Computed values

Formula, Symmetry, Case, Functional, Remark, Isotropic ⁶⁹Ga hyperfine coupling a [MHz], Axial ⁶⁹Ga hyperfine coupling b (A∥ = a + 2b) [MHz]
ZB gallium arsenide, -, "As vacancy complexed with Si replacing Ga, charge +1, spin 1/2, about Cs symmetry, nucleus: Ga with 4 As at 2.44 to 2.49 Å, 4.04 Å from the atom with the most spin", DD-PBE0 on HSE06 geometries, this charge is never the stable one; the isotropic part lacks core polarization, 66.3, 7.53
β-gallium oxide, No. 12, "Ti replacing Ga complexed with F replacing O, charge +1, spin 1/2, on the O site with 3 Ga at a mean 1.91 Å and the Ga site with 6 O at a mean 2.00 Å, about C1 symmetry, nucleus: Ga with 6 O at 1.93 to 2.09 Å, 3.03 Å from the atom with the most spin", PBEsol on HSE06 geometries, the isotropic part lacks core polarization, 309, 1.46
wurtzite GaN, P63mc, "Zn on Ga's site next to a vacancy of N, charge +1, spin 1/2, about Cs symmetry, nucleus: Ga with 4 N at 1.93 to 2.00 Å, 5.28 Å from the atom with the most spin, mean of 2 alike", PBEsol on HSE06 geometries, "this charge is never the stable one; rough, as it's sensitive to the k-mesh; the isotropic part lacks core polarization", 27.0, 1.75